Q: What does PET-OMat-S+D3(BJ) (machine-learned potential) give for SbOBr (antimonyl bromide) (space group Pnma)?
A: The lowest zone-centre optic mode frequency (negative when imaginary) is 38.63 1/cm.

Task: estimate the DFT (PBE) result for KLaSTe (space group R3m).
Answer: lowest zone-centre optic mode frequency (negative when imaginary) 83.17 1/cm

Q: What does SevenNet-l3i5 (machine-learned potential) give for KMgH3 (space group Pm-3m)?
A: The lowest zone-centre optic mode frequency (negative when imaginary) is 175.3 1/cm.

Q: What does DFT-LDA give for NiFe2 (space group Fm-3m)?
A: The lowest zone-centre optic mode frequency (negative when imaginary) is 202.6 1/cm.

Task: estimate the PET-OMat-S (machine-learned potential) result for Ca6SnBiN2 (space group Fm-3m).
Answer: lowest zone-centre optic mode frequency (negative when imaginary) 78.89 1/cm

Task: estimate the PET-MAD-S 1.6 (machine-learned potential) result for CdZn5STe5 (space group P3m1).
Answer: lowest zone-centre optic mode frequency (negative when imaginary) 24.34 1/cm

Q: What does SevenNet-0+D3(BJ) (machine-learned potential) give for W2SSeTe2 (space group P3m1) (-3% (0001) biaxial strain)?
A: The lowest zone-centre optic mode frequency (negative when imaginary) is 15.32 1/cm.

Q: What does DFT (PBE) give for MgInAlO4 (space group R3m) (under 4.5 GPa pressure)?
A: The lowest zone-centre optic mode frequency (negative when imaginary) is 117.7 1/cm, the average high-frequency dielectric constant is 3.589, the long-wavelength refractive index n∞ averaged over polarisation directions is 1.895 and the optical anisotropy Δn (ne − no) is -0.090.

Q: What does PET-OMat-S+D3(BJ) (machine-learned potential) give for RbYOTe (space group Pmm2) (-2.25% (001) biaxial strain)?
A: The lowest zone-centre optic mode frequency (negative when imaginary) is 34.32 1/cm.

Q: What does r2SCAN meta-GGA give for alpha-LiAlO2 (space group R-3m) (-1.5% uniaxial strain along [0001], other dimensions held)?
A: The lowest zone-centre optic mode frequency (negative when imaginary) is 276.9 1/cm and the average high-frequency dielectric constant is 2.916.

Task: estimate the DFT (PBEsol) result for ordered PbTe0.25Se0.75 (space group Pm-3m).
Answer: lowest zone-centre optic mode frequency (negative when imaginary) 10.20 1/cm

Task: estimate the r2SCAN meta-GGA result for BaSrTi2O6 (BST 50/50) (space group Cm).
Answer: lowest zone-centre optic mode frequency (negative when imaginary) 102.8 1/cm, average high-frequency dielectric constant 5.373 and long-wavelength refractive index n∞ averaged over polarisation directions 2.318
When Ba0.5Sr0.5TiO3 (alloy, Pm-3m) is measured, the electronic permittivity is 5.43 (298 K, square of refractive index, film deposited at 25% OMR, refractive index squared) and the refractive index is 1.97 (film, at 800 nm).

Task: estimate the GFN1-xTB (tight binding) result for GaAl3As4 (space group Amm2) (-1.2% biaxial strain in the (100) plane).
Answer: lowest zone-centre optic mode frequency (negative when imaginary) 35.22 1/cm

Task: estimate the rigid-ion Morse (force field) result for Sr2ZrSnO6 (space group I4/m).
Answer: lowest zone-centre optic mode frequency (negative when imaginary) -45.21 1/cm

Task: estimate the PET-OMAD-S (machine-learned potential) result for BaPbPI (space group Pmm2).
Answer: lowest zone-centre optic mode frequency (negative when imaginary) -38.46 1/cm

Task: estimate the DFT (PBE) result for ordered CdS0.5Se0.5 (space group P3m1) (uniaxial [0001] strain of +1.5%).
Answer: lowest zone-centre optic mode frequency (negative when imaginary) 37.55 1/cm

Q: What does DFT (PBEsol) give for CuAu-ordered Ga2PAs (space group P-4m2)?
A: The lowest zone-centre optic mode frequency (negative when imaginary) is 85.36 1/cm.

Q: What does r2SCAN meta-GGA give for AgCuSe (space group Cmcm) (+5.4% shear strain between [001] and [100]) (remark: doubtful)?
A: The lowest zone-centre optic mode frequency (negative when imaginary) is 15.03 1/cm.

Task: estimate the DFT-LDA result for fluorite-type titanium(II) hydride.
Answer: lowest zone-centre optic mode frequency (negative when imaginary) 1191 1/cm

Q: What does SevenNet-l3i5+D3(BJ) (machine-learned potential) give for AgBiO2 (space group P4mm)?
A: The lowest zone-centre optic mode frequency (negative when imaginary) is 89.66 1/cm.

Q: What does DFT (PBEsol) give for trigonal trimagnesium diantimonide?
A: The lowest zone-centre optic mode frequency (negative when imaginary) is 75.32 1/cm.

Q: What does DFT (PBEsol) give for SrAg2O2 (space group I4_1/amd)?
A: The lowest zone-centre optic mode frequency (negative when imaginary) is 16.90 1/cm, the average high-frequency dielectric constant is 6.324 and the long-wavelength refractive index n∞ averaged over polarisation directions is 2.515.

Q: What does MACE-MPA-0 (machine-learned potential) give for Ru3Ni2 (space group P-3m1)?
A: The lowest zone-centre optic mode frequency (negative when imaginary) is 62.96 1/cm.

Task: estimate the rigid-ion Morse (force field) result for Zr3GeO8 (space group Pmm2) (remark: doubtful: it relaxed to a cell whose proportions differ from the given one's by over 8%).
Answer: lowest zone-centre optic mode frequency (negative when imaginary) 101.2 1/cm

Task: estimate the Tersoff (force field) result for Ge3Si (space group P-6m2).
Answer: lowest zone-centre optic mode frequency (negative when imaginary) 78.24 1/cm

Q: What does SevenNet-0 (machine-learned potential) give for Hf6TaC7 (space group R-3m)?
A: The lowest zone-centre optic mode frequency (negative when imaginary) is 58.91 1/cm.

Task: estimate the PBE+D3 result for ZnGeN2 (zinc germanium dinitride) (space group P3m1).
Answer: lowest zone-centre optic mode frequency (negative when imaginary) 115.9 1/cm

Task: estimate the DFT (PBE) result for WAlN2 (space group P3m1).
Answer: lowest zone-centre optic mode frequency (negative when imaginary) 174.1 1/cm

Q: What does MACE-MPA-0 (machine-learned potential) give for PbSnTe2 (space group R-3m)?
A: The lowest zone-centre optic mode frequency (negative when imaginary) is 25.60 1/cm.

Task: estimate the PBE+D3(BJ) result for tetradymite-type Sb2SeTe2.
Answer: lowest zone-centre optic mode frequency (negative when imaginary) 49.38 1/cm

Task: estimate the CHGNet 0.3.0 (machine-learned potential) result for WCrO6 (space group Fm-3m).
Answer: lowest zone-centre optic mode frequency (negative when imaginary) -158.1 1/cm

Task: estimate the PET-OMat-S (machine-learned potential) result for Nb6CP5 (space group P2/m).
Answer: lowest zone-centre optic mode frequency (negative when imaginary) -128.2 1/cm